HISS run on F-decorated V_O near the interface of SiO2 on the polar faces of 4H-polytype SiC, depth 0.7 Å from interface 2 into amorphous SiO2, 4H-SiC C face (000-1) (remark: one site in one model; not checked against measurements) finished: E_bind of F (isolated-atom reference, positive = stable against loss of the atom), same charge +1 with and without the atom = 5.05 eV
HSE06 hybrid DFT run on C_O-F complex near the a-HfO2/a-In2O3 interface, 6.4 Å into the a-In2O3 from interface 1 (remark: one site in one model; includes a wider rearrangement of the stack; a lower state of another sort isn't counted; an unsure charge correction; its depth differs with its charge; not checked against measurements) finished: energy required to remove the F atom to a free atom, with the Fermi level at the VBM of amorphous In2O3 = 2.04 eV, fluorine binding energy (positive when bound, relative to the free atom) for a midgap Fermi level in amorphous In2O3 = 3.06 eV, binding energy of F relative to a free F atom (positive if bound), Fermi level at the CBM of amorphous In2O3 = 4.08 eV
HISS run on N_O-F complex near the a-SiO2/a-InGaZnO4 interface, 1.3 Å into the a-InGaZnO4 from interface 1 (remark: one site in one model; includes a wider rearrangement of the stack; a lower state of another sort isn't counted; an unsure charge correction; its depth differs with its charge; not checked against measurements) finished: E_bind of F (isolated-atom reference, positive = stable against loss of the atom), same charge +5 with and without the atom = 2.91 eV, fluorine binding energy (positive when bound, relative to the free atom) for a midgap Fermi level in amorphous InGaZnO4 = 4.11 eV
HISS run on near-interface Ga dangling bond (three As neighbours) with an extra F, HfO2 on GaAs(110), in GaAs, 0.9 Å from interface 2 (lower (110) face of GaAs, against HfO2) (remark: one site in one model; the site was built around H, so may be tight; a lower structure may be missing; the passivant also bonds to other atoms; not checked against measurements) finished: E_bind of F (isolated-atom reference, positive = stable against loss of the atom), same charge 0 with and without the atom = 5.52 eV, binding energy (BE) relative to gas-phase atomic F (EF − E_VBM = 0 in GaAs, positive means bound) = 4.20 eV, F binding energy relative to the gas-phase atom (positive when bound, EF midway between the VBM and CBM of GaAs) = 5.01 eV, Eb vs. free F atom (EF = Ec of GaAs, > 0 if bound) = 5.31 eV
HISS run on Si dangling bond (backed by three O) with added F near the interface of nitrided SiO2 on Si(110), 6.1 Å into the a-SiO2 from interface 1 (remark: one site in one model; the site was built around H, so may be tight; a lower structure may be missing; not checked against measurements) finished: E_bind of F (isolated-atom reference, positive = stable against loss of the atom), same charge 0 with and without the atom = 7.07 eV, E_bind (isolated F atom reference, EF = E_VBM(Si), > 0 if bound) = 6.49 eV, dissociation energy to release a free F atom with the Fermi level at midgap of Si (positive if bound) = 7.07 eV, BE relative to gas-phase atomic F (EC − EF = 0 in Si, positive = favorable binding) = 7.07 eV
r2SCAN meta-GGA run on nitrogen dangling bond with three Ga neighbours plus an added F atom, near the interface of an Al2O3 on GaN(0001) stack, Al2O3/GaN interface 2, nitrogen-polar (000-1) orientation of the GaN, 1.2 Å into the GaN (remark: one site in one model; the site was built around H, so may be tight; a lower structure may be missing; the passivant doesn't stay bonded at the defect; the defect moves or rebonds away from this site; its depth differs with its charge; not checked against measurements) finished: E_bind of F (isolated-atom reference, positive = stable against loss of the atom), same charge -1 with and without the atom = 3.37 eV, F binding energy relative to the gas-phase atom (positive when bound, EF midway between the VBM and CBM of GaN) = 3.40 eV, Eb vs. free F atom (EF = Ec of GaN, > 0 if bound) = 4.58 eV
HSE06 hybrid DFT run on V_O + F near the interface of a-HfO2 on a-SiO2, 1.5 Å into the a-SiO2 from interface 1 (remark: one site in one model; not checked against measurements) finished: E_bind of F (isolated-atom reference, positive = stable against loss of the atom), same charge +1 with and without the atom = 6.74 eV, E_bind of F (isolated-atom reference, positive = stable against loss of the atom), same charge 0 with and without the atom = 4.85 eV, energy required to remove the F atom to a free atom, with the Fermi level at the VBM of amorphous HfO2 = 2.85 eV, fluorine binding energy (positive when bound, relative to the free atom) for a midgap Fermi level in amorphous HfO2 = 5.62 eV, binding energy of F relative to a free F atom (positive if bound), Fermi level at the CBM of amorphous HfO2 = 5.74 eV
HSE06 hybrid DFT run on V_O + F near the interface of a-HfO2 on a-Al2O3, 0.9 Å into the a-Al2O3 from interface 1 (remark: one site in one model; not checked against measurements) finished: E_bind of F (isolated-atom reference, positive = stable against loss of the atom), same charge +1 with and without the atom = 7.38 eV, binding energy of F relative to a free F atom (positive if bound), Fermi level at the CBM of amorphous HfO2 = 5.19 eV